First-principles data

cubic La4 Po3 Te1 [Pm-3m]; WC (remark: doubtful: it includes the strain energy of another functional's geometry); energy of mixing from LaPo and LaTe in the Fm-3m structure 5.811 meV/atom
tetragonal La2 Po1 Te1 [P4/mmm]; WC (remark: doubtful: it includes the strain energy of another functional's geometry); energy of mixing from LaPo and LaTe in the Fm-3m structure 7.880 meV/atom